r²SCAN predicts that Y5Al4 (C2/m) has a shear modulus of 37.0 GPa, a Young's modulus of elasticity of 92.1 GPa, a Poisson's ratio (μ) of 0.24, a density of 3.89 g/cc, a bulk modulus B of 59.0 GPa and a universal elastic anisotropy index of 1.0. r²SCAN+rVV10 predicts that C8H7CuIN3 (P-1, no. 2) has an electron effective mass m* of 9.30 m_e. r²SCAN predicts that ordered BaPt3Sn0.5Si0.5 (C2/m, no. 12) has a density of states at the Fermi level of 0.26 per eV per atom. HSE06 gives AcSeCl (Pnma, no. 62) a computed Eg (direct) of 2.50 eV, a computed Eg (with SOC) of 2.38 eV and a computed SOC-corrected minimum direct gap of 2.38 eV. r²SCAN predicts that Ni2Sr2Ge2N (C2/m, no. 12) has an elastic stiffness constant C46 of 10.3 GPa. r²SCAN+rVV10 predicts that cesium auride oxide (P63/mmc, no. 194) has an average atomic basin volume of cesium from Bader analysis of 37.0 Å³, an average atomic basin volume of gold from Bader analysis of 50.0 Å³ and an average atomic basin volume of oxygen from Bader analysis of 16.9 Å³. r²SCAN+rVV10 predicts that ordered Ba0.5Sr0.5SnSe2 (P2/m, no. 10) has a bulk modulus of 48 GPa. r²SCAN predicts that Zn5Ce (P6/mmm, no. 191) has an ε2 at 3 eV excluding the intraband (Drude) term of 16 and an ε2 at 5 eV excluding the intraband (Drude) term of 7.6.